Computed values

GeHfO<sub>4</sub> (P6<sub>3</sub>mc), P3m1 ordered phase, 100% dissimilar pairs | DFT (PBE) (remark: doubtful: it includes the strain energy of another functional's geometry) | energy per atom referenced to the P-6m2 atomic arrangement: -23.70 meV/atom
SSeW (P-3m1), P-3m1 ordered phase, 14% dissimilar pairs | PBE+D3(BJ) | energy per atom referenced to the P-6m2 atomic arrangement: -2.325 meV/atom
HfVN2 (Ama2) | vdW-DF2 (remark: doubtful: it includes the strain energy of another functional's geometry) | energy per atom referenced to the P-6m2 atomic arrangement: -75.13 meV/atom
MoSeTe (P3m1), P3m1 order with 7% unlike pairs | DFT (r2SCAN) (remark: doubtful: it includes the strain energy of another functional's geometry) | energy per atom referenced to the P-6m2 atomic arrangement: -1.661 meV/atom
CN<sub>3</sub>Nb<sub>4</sub> (P3m1), P3m1 ordered phase, 12% dissimilar pairs | PET-OMat-S (machine-learned potential) | energy per atom referenced to the P-6m2 atomic arrangement: -26.41 meV/atom
AlCWZr (P-3m1), P3m1 ordered phase, 17% dissimilar pairs | DFT (PBE) (remark: doubtful: it includes the strain energy of another functional's geometry) | energy per atom referenced to the P-6m2 atomic arrangement: 1.981 meV/atom